tetragonal SnF4 in I4_1/amd by r²SCAN+rVV10 -> calculated density 5.59 g/cm³, E_compound − E_competing phases -561 meV per atom, atomisation energy per atom 4.08 eV per atom [observed: SnF4 (I4/mmm): cohesive energy 3.69 eV per atom (heats of formation); SnF4 (tetragonal, I4/mmm): density 4.78 g/cm³]
Co2TaSn in I4/mmm by PBE -> calculated density 11.88 g/cm³, E_compound − E_competing phases 109 meV per atom, atomisation energy per atom 5.46 eV per atom, total DOS at the Fermi energy 0.45 per eV per atom
orthorhombic TlTaS3 in Pnma by r²SCAN -> calculated density 6.73 g/cm³, E_compound − E_competing phases -32 meV per atom, atomisation energy per atom 4.74 eV per atom
hexagonal Li2NbO2F in P6_3/mmc by PBEsol -> calculated density 4.85 g/cm³
cubic Gd2IrTl2 in Pn-3m by r²SCAN -> calculated density 10.76 g/cm³, E_compound − E_competing phases 309 meV per atom, atomisation energy per atom 4.11 eV per atom, total DOS at the Fermi energy 0.92 per eV per atom
orthorhombic CuFe2S6 in Pnnm by PBE -> calculated density 4.67 g/cm³, E_compound − E_competing phases 63 meV per atom, atomisation energy per atom 3.86 eV per atom, total DOS at the Fermi energy 0.41 per eV per atom
LiAuF2 in R-3m by r²SCAN -> calculated density 8.42 g/cm³, E_compound − E_competing phases 22 meV per atom, atomisation energy per atom 3.68 eV per atom
monoclinic InSCl in P2_1/m by r²SCAN -> calculated density 3.86 g/cm³, E_compound − E_competing phases 33 meV per atom, atomisation energy per atom 3.24 eV per atom
tetragonal Y3UN4 in I4/mmm by r²SCAN -> calculated density 7.93 g/cm³, E_compound − E_competing phases 16 meV per atom, atomisation energy per atom 6.48 eV per atom
Ca4YO(BO3)3 in Cm by r²SCAN -> calculated density 3.29 g/cm³, E_compound − E_competing phases 2 meV per atom, atomisation energy per atom 6.54 eV per atom [observed: density 3.269 g/cm³]
tetragonal CaRh2As2 in I4/mmm by r²SCAN -> calculated density 7.35 g/cm³, atomisation energy per atom 4.58 eV per atom, total DOS at the Fermi energy 0.62 per eV per atom
monoclinic CsBiFe2O5 in P2/c by r²SCAN+U -> calculated density 6.23 g/cm³
triclinic CsCd2Se3 in P1 by r²SCAN+rVV10 -> calculated density 5.00 g/cm³, E_compound − E_competing phases 67 meV per atom, atomisation energy per atom 2.77 eV per atom
monoclinic Cu2SiS3 in Cc by r²SCAN -> calculated density 3.99 g/cm³, atomisation energy per atom 4.10 eV per atom [observed: density 3.63 g/cm³ (low-temperature)]
rhombohedral CsYCd3Te5 in R3m by r²SCAN -> calculated density 5.34 g/cm³, atomisation energy per atom 2.93 eV per atom
tetragonal Fe2CrO4F2 in P4_2/mnm by r²SCAN+rVV10 -> calculated density 4.87 g/cm³, E_compound − E_competing phases 97 meV per atom, atomisation energy per atom 5.05 eV per atom, total DOS at the Fermi energy 0.57 per eV per atom
tetragonal TaPd6In in P4/mmm by r²SCAN -> calculated density 12.46 g/cm³, atomisation energy per atom 4.91 eV per atom, total DOS at the Fermi energy 0.12 per eV per atom
LiGaSe2 in P41212 by r²SCAN+rVV10 -> calculated density 4.08 g/cm³, E_compound − E_competing phases 47 meV per atom, atomisation energy per atom 3.51 eV per atom [observed: LiGaSe2 (Pna21): density 4.24 g/cm³ (single crystal, calculated from X-ray cell)]
tetragonal AgLaF4 in I4/mcm by r²SCAN -> calculated density 5.59 g/cm³, E_compound − E_competing phases 51 meV per atom, atomisation energy per atom 5.05 eV per atom
cubic Li4Ge in P2_13 by r²SCAN -> calculated density 2.06 g/cm³, E_compound − E_competing phases 3 meV per atom, atomisation energy per atom 2.37 eV per atom
tetragonal ThGaSi in I4_1md, non-spin-polarized by r²SCAN -> calculated density 8.53 g/cm³, atomisation energy per atom 5.13 eV per atom, total DOS at the Fermi energy 0.67 per eV per atom
Cs2AgBiCl6 double perovskite in Fm-3m by r²SCAN -> calculated density 4.17 g/cm³, E_compound − E_competing phases -19 meV per atom, atomisation energy per atom 3.02 eV per atom
triclinic CsC8P in P-1 by r²SCAN+rVV10 -> calculated density 3.01 g/cm³, atomisation energy per atom 6.64 eV per atom
Au2O3 in Fdd2 by r²SCAN -> calculated density 11.08 g/cm³, E_compound − E_competing phases -46 meV per atom, atomisation energy per atom 3.22 eV per atom [observed: density 10.61 g/cm³]
tetragonal KCrSe2 in I-42d by r²SCAN -> calculated density 3.65 g/cm³, E_compound − E_competing phases 188 meV per atom, atomisation energy per atom 3.29 eV per atom, total DOS at the Fermi energy 0.19 per eV per atom
RbTlTe2 in I4/mcm by r²SCAN+rVV10 -> calculated density 6.22 g/cm³, atomisation energy per atom 2.72 eV per atom
Ta2AlC MAX phase in P6_3/mmc by PBE -> calculated density 11.51 g/cm³, E_compound − E_competing phases -7 meV per atom, atomisation energy per atom 7.43 eV per atom, total DOS at the Fermi energy 0.35 per eV per atom [observed: density 11.82 g/cm³ (theoretical density from lattice parameters)]
Ti4SnC2S in P-6m2 by r²SCAN -> calculated density 5.56 g/cm³, E_compound − E_competing phases -1 meV per atom, atomisation energy per atom 6.14 eV per atom, total DOS at the Fermi energy 0.45 per eV per atom
Ba2CaUO6 in Fm-3m by r²SCAN+U -> calculated density 6.54 g/cm³, E_compound − E_competing phases 28 meV per atom
monoclinic CsMnFeSe3 in C2/m by r²SCAN+rVV10 -> calculated density 4.69 g/cm³, atomisation energy per atom 3.82 eV per atom
rhombohedral AgBiS2 in R-3m by r²SCAN+rVV10 -> calculated density 7.24 g/cm³, E_compound − E_competing phases -3 meV per atom, atomisation energy per atom 3.30 eV per atom [observed: AgBiS2 (matildite, P-3m1): density 6.9 g/cm³ (measured density)]
Sr2CuO2F2 in Cmce by r²SCAN -> calculated density 5.17 g/cm³, E_compound − E_competing phases 51 meV per atom, atomisation energy per atom 5.01 eV per atom